r2SCAN+D3(BJ) predicts that NbVMo₂Se₆Te₂ in Imm2 has a D_calc of 6.588 g/cc, a mean nearest-neighbour distance of 2.564 Å, a lattice parameter a of 3.416 Å, a b-axis length of 26.65 Å, a cell parameter along the c axis of 5.897 Å and an average distance from Nb to its 6 nearest neighbors of 2.580 Å. r2SCAN+D3(BJ) predicts that Sn2ZrTiS4Se4 in P-1 has a D_calc of 4.790 g/cc, a mean nearest-neighbour distance of 2.552 Å, a lattice parameter a of 7.090 Å, a b-axis length of 7.094 Å, a cell parameter along the c axis of 7.314 Å and an average distance from Zr to its 6 nearest neighbors of 2.642 Å.